Simulation summary

Calculations on SbO2(CH4N2)(CH5PO3N2)3(OH) (P1) with HSE06+D3 yield a volume of 9 Å³ per atom.
With r2SCAN, we obtain for ScMnAl4 (I4/mmm) an energy of formation of -0.4 eV per atom.
With r2SCAN+rVV10, we obtain for ordered Hg0.5Zn0.5S (R3m) a flatness of the equilibrium shape of 1 and a mean surface energy of the equilibrium shape of 0.46 J/m².
With r2SCAN, we obtain for interstitial Ni in Y2(CN2)3 (C2/m) a binding energy of one added Ni atom of -2.10 eV, a volume that one added Ni atom takes up of 5.6 Å³ and a change of the cell's net moment with one Ni atom added of 0.00 μB.
Calculations on Pd4Se (100) (P-42_1c) with r2SCAN yield a work function of 5.0 eV.
With r2SCAN, we obtain for DyHg3 (P63/mmc) a bulk modulus of 71 GPa.
Calculations on SiTe (Cmc21) with vdW-DF3-opt2 yield a net moment of 0.0 μB per atom.
With r2SCAN, we obtain for Nb4ZnSi (221) (P4/mcc) a work function of 4.0 eV.
Calculations on ZrFeSi (101) (Pnma) with r2SCAN+rVV10 yield a work function of 3.6 eV.
Calculations on half-Heusler ScNiSb (F-43m) with r2SCAN+rVV10 yield a density of 6.73 g/cm³, an energy above competing phases of -235 meV/atom and a cohesive energy of 4.94 eV/atom.
Calculations on a neutral Pt vacancy in PbPtS (P213) (Pt-rich) with r2SCAN yield a defect formation energy of 1.9 eV.
Calculations on Ti5TaN6 (C2/m) with r2SCAN+rVV10 yield a volume of 10 Å³ per atom.
With r2SCAN, we obtain for Li2ZrN2 (P-3m1) a volume of 10 Å³ per atom.
With r2SCAN, we obtain for the (021) surface of ZrSi2 (Cmcm) (remark: on (021), next to Si and Zr) a barrier to splitting adsorbed H2 in r2SCAN of 0.34 eV, a barrier to splitting gaseous H2 in r2SCAN of 0.255 eV, an energy of H2's fragments side by side in r2SCAN of -0.07 eV and a transition-state energy for splitting H2 in r2SCAN of 0.26 eV.
With r2SCAN, we obtain for Cu6Al5 (31-2) (Cm) a surface energy of 1.3 J/m².
With DD-RSH-CAM with spin-orbit coupling, we obtain for lapieite (CuNiSbS3) a calculated band gap of 1.7 eV.
With r2SCAN, we obtain for Mn2Pd4AlSn (P4/mmm) a density of 9.15 g/cm³, an energy above competing phases of 13 meV/atom, a cohesive energy of 4.33 eV/atom and a states at Fermi level of 0.30 per eV per atom.
Calculations on Ca4Mn2O7 (Cmce) with r2SCAN yield a largest atomic moment of 2.91 μB, a magnetisation of 0.00 T and a lead of parallel spins over the best other order of -110 meV per magnetic atom.
Calculations on Be15GaSn16P32 (P-4) with HSEsol yield a calculated band gap of 0.0 eV.
With r2SCAN, we obtain for a neutral C vacancy in Ti4WC5 (I4/m) a change of the net moment by a vacancy of 0.00 μB.
Calculations on TiMoC2 (R-3m) with r2SCAN yield a shear modulus of 219 GPa and a Young's modulus of 531 GPa.
Calculations on BaZnOTe (Cmcm) with an optimally tuned hybrid (PBE-based, with a spin-orbit correction) yield a calculated excess of the least direct gap over the band gap, by the optimally tuned hybrid of 0.10 eV.
With r2SCAN+rVV10, we obtain for Pt3Bi4Te2 (P3) a calculated band gap of 0.0 eV.
With r2SCAN, we obtain for RbZn4(BO3)3 (P2/c) a density of 4.00 g/cm³, an energy above competing phases of 4 meV/atom and a cohesive energy of 5.12 eV/atom.